Calculated properties

crystal	space group	experiment	functional	theoretical bandgap [eV]
Mg3Sb2	P-3m1	band gap 0.82 eV (α, 298 K)	PBE0	1.17